Calculations on WMoGeSi (space group P3m1) with DFT-r2SCAN (remark: without LO-TO splitting) yield a highest Γ-point phonon frequency of 424 cm^-1.